r²SCAN+rVV10 predicts that a zero-bias junction of FE ZrO2(001) (Pca2_1) with Zr-terminated ZrN(111) on both sides (NaCl-type ZrN strained onto a film of 8 cation planes, sharp-interface monodomain model, polarization relative to the cubic CaF₂-type structure) (remark: not checked against measurements; the electrode is strained by up to 6.2%; a band edge is near the Fermi level in r2SCAN+rVV10, so carriers may spill into the film) has an out-of-plane polarization at the film center normalized to the bulk value of 88 %. r²SCAN+rVV10 predicts that FE Hf0.5Zr0.5O2(001) (Pca2_1) between (001)-oriented tungsten plates with no voltage across them (tFE = 8 cation layers, cation-ordered, W (bcc) strained to the FE, abrupt interfaces, single domain, P referenced to Fm-3m fluorite) (remark: not checked against measurements; the electrode is strained by up to 5.2%) has an out-of-plane polarization at the film center normalized to the bulk value of 105 %.